First-principles data

Formula  Space group  Method  Volume [Å^3/atom]
Ga4Te2SeS  P3m1  PBE+D3(BJ)  26.4
Al₃Zr₂C₄  P6₃/mmc  PBEsol  11.9